{"compound": "gaseous MoF2(OH)", "system": "name: difluoro(hydroxo)molybdenum", "method": "binary-encounter-Bethe (BEB) theory on Hartree-Fock orbitals with an ωB97M-V threshold", "remark": "not checked against measurements", "electron-impact ionization rate coefficient (Maxwellian electrons, kT = 2 eV) [m³/s]": 1.4e-16, "electron-impact ionization rate coefficient (Maxwellian electrons, kT = 3 eV) [m³/s]": 1.1e-15, "electron-impact ionization rate coefficient (Maxwellian electrons, kT = 5 eV) [m³/s]": 7.3e-15}